compound, system, functional, remark, binding energy E_b of the hafnium 4f7/2 level with respect to the vacuum level of the surface without adsorbates (calibrated to one measured line) [eV]
"hydroxylated monoclinic HfO2(-111), with 2.3 terminal OH and 2.3 bridging OH per nm²", "surface Hf atom (bonded to 7 O, and to Cl of the adsorbate; 2.0 Å below the adsorbate-free surface's top heavy atom) beside intact adsorbed Si2Cl6, coverage 0.76 per nm²", HSE06 ΔSCF on r²SCAN+rVV10 geometries, "its lab check passed, but had no case like this; partly dissociated, with a bond stretched by over 18%; its calibration, in a metal, may not carry over; at best metastable, as a reacted form is lower; less sure for a transition metal in a compound", 21.56
α-cristobalite SiO2(101) surface with 4.9 single silanol groups per nm², "Hf atom (in C6H16HfN2; bonded to 2 N, and to 2 O of the surface) of the adsorbed product of the step O-H* + O-Hf(NEtMe)3* → (O)2Hf(NEtMe)2* + HNEtMe (earlier: Hf(NEtMe)4 binds at O-H and loses NEtMe as HNEtMe), coverage 0.61 per nm²", HSE06 ΔSCF on r²SCAN+rVV10 geometries, "its lab check passed, but had no case like this; its calibration, in a metal, may not carry over; the product may have lower forms; less sure for a transition metal in a compound", 21.78